Simulation summary

alpha-Tl<sub>2</sub>Te<sub>2</sub>O<sub>5</sub> by r2SCAN+rVV10 → electrons per atom (filled shells, Tl 6s) 1.8, band centre from the valence band top (filled shells, Tl 6s) -3.29 eV, electrons per atom (filled shells, Tl 6p) 0.7, band centre from the valence band top (filled shells, Tl 6p) -2.95 eV, electrons per atom (filled shells, Te 5s) 1.4, band centre from the valence band top (filled shells, Te 5s) -8.73 eV